Computed values

HSE gives the (Mg_Ga–v_Ga) defect complex in gallium mononitride (in the lowest form on its migration path) (remark: the pair may not be bound; a rival form or path lies close; not checked against measurements) a relaxation volume (charge -4, Fermi level at the valence band top) of 9.7 Å³ and a relaxation volume (charge -4, Fermi level at the conduction band bottom) of -14.7 Å³.
HSE predicts that a v_Si center in beta-carborundum (in its lowest form at each charge) (remark: not checked against measurements) has a relaxation volume (charge -1, Fermi level at the valence band top) of 2.5 Å³, a relaxation volume (charge -1, Fermi level at the conduction band bottom) of 2.9 Å³, a slope of the formation energy with tensile biaxial strain in the (001) plane (charge -1, Fermi level at the valence band top) of -48 meV/% and a slope of the formation energy with tensile strain under uniaxial stress along [110] (charge -1, Fermi level at the valence band top) of -25 meV/%.
r²SCAN predicts that the (B_Si–C_i) defect complex in elemental silicon (in its lowest form at each charge) has a relaxation volume (charge -1, Fermi level at the valence band top) of -4.1 Å³, a relaxation volume (charge -1, Fermi level at the conduction band bottom) of -1.3 Å³, a slope of the formation energy with tensile biaxial strain in the (001) plane (charge -1, Fermi level at the valence band top, minimum over orientations) of -60 meV/%, a slope of the formation energy with tensile biaxial strain in the (001) plane (charge -1, Fermi level at the valence band top, maximum over orientations) of 215 meV/%, a slope of the formation energy with tensile strain under uniaxial stress along [110] (charge -1, Fermi level at the valence band top, minimum over orientations) of -28 meV/% and a slope of the formation energy with tensile strain under uniaxial stress along [110] (charge -1, Fermi level at the valence band top, maximum over orientations) of 125 meV/%.
r²SCAN gives a Pd_i center in baddeleyite-type hafnium(IV) oxide (in the lowest form on its migration path) (remark: not checked against measurements) a relaxation volume (charge +2, Fermi level at the valence band top) of 10.9 Å³ and a relaxation volume (charge +2, Fermi level at the conduction band bottom) of 12.6 Å³.
r²SCAN predicts that a Sn_i center in aluminium nitride (in the lowest form on its migration path) (remark: depends on the cell's size; a rival form or path lies close; not checked against measurements) has a relaxation volume (charge 0) of 28.6 Å³.